- C10F4N4S4 [P21/c]: rVV10 volume 14.0 A^3/atom
- LaAuO2 [Pnnm], +1% biaxial strain in the (010) plane: HSE06 theoretical band gap 3.45 eV
- Pb2HgTe3 [Immm]: PBEsol volume 31.3 A^3/atom
- YSc2InN [P4/mmm], +3% biaxial strain in the (100) plane, other dimensions held: r²SCAN N(E) within ~0.2 eV of EF 0.529 states/eV per atom, strain energy Es 24.67 meV/atom, avg. in-plane stress (+ = tension) 6.471 GPa
- Pb2SeBr2 [R-3m]: r2SCAN+rVV10 volume 32.7 A^3/atom
- In3GaP2Bi2 [Amm2]: r²SCAN E_f -0.12 eV per atom
- Ca2CdCuO4 [Cmmm]: PBEsol E_f -1.82 eV per atom
- CoPtNiSi3 [Pmm2], -0.5% biaxial strain in the (100) plane: r²SCAN N(E) within ~0.2 eV of EF 0.521 states/eV per atom, strain energy Es 0.241 meV/atom, avg. in-plane stress (+ = tension) -0.418 GPa
- SrCd6ZnAg3 [Amm2], at 6 GPa: r2SCAN+D3(BJ)-ATM volume 20.1 A^3/atom
- CaCuO2 [Cmmm], +1.5% uniaxial strain along [001], other dimensions held: r²SCAN average nearest-neighbor distance 2.063 Å, shortest bond length from O to its first coordination sphere 1.932 Å, longest O–neighbour distance in the first coordination sphere 1.951 Å
- In2BAl5N8 [Cm]: r²SCAN directional harmonic mean hole mass ⟨1/mh*⟩⁻¹ 1.103 mₑ
- Ca3PSb [Pmmn]: TASK theoretical Eg^dir 1.647 eV